First-principles data

Zr2Ti2Co2Al5 (P2/m, #10), (100)-oriented surface / RPBE / H adsorption energy (RPBE): -0.65 eV / N adsorption energy (RPBE): -1.70 eV / difference in energy of adsorption (H minus N) at the GGA-RPBE level: 1.06 eV
LiGeSbTe3 (Cm), (100) surface / r²SCAN+rVV10 / specific surface energy: 0.37 J m⁻²
Sc5Si6 (Cmmm, #65) / r2SCAN / heat of formation: -0.76 eV/atom
RaMg2Pt (Cmcm, #63) / r²SCAN+rVV10 / heat of formation: -0.53 eV/atom
Cr2TaO6 (P42/mnm, #136) / r2SCAN / bulk modulus B_0: 245 GPa
titanium tin carbide MAX phase, (10-11)-oriented surface / r2SCAN / specific surface energy: 1.76 J m⁻²
Zn2FeV3O11 (P-1, #2) / r²SCAN+U / shear elastic modulus: 40 GPa / E: 109 GPa
AgHg2GaS4 (I-42m, #121) / HSE06 / magnetic moment per atom: 0.00 μB per atom
In24Al7SbP32 (P-43m, #215) / r²SCANh / cell volume per atom: 24.5 Å3/atom
Y3ZnGa2 (Cmcm, #63) / r2SCAN / largest atomic magnetic moment: 0.12 μ_B / spontaneous magnetization: 0.08 T / abs(P(E_F)): 24 % / energy of the lowest non-ferromagnetic order relative to the ferromagnetic state: 6 meV per magnetic atom
Ag2ZnSnTeS3 (Cm, #8) / the study of doping limits (r²SCAN+rVV10, against HSE06's band edges) / E_CBM − E_pin for n-type doping: 0.26 eV / p-type Fermi level limit above E_v: -0.21 eV / minimum of the electron and hole doping limits: -0.21 eV
Bi3SbS6 (P21/m, #11) / r²SCAN+rVV10 / heat of formation: -0.42 eV/atom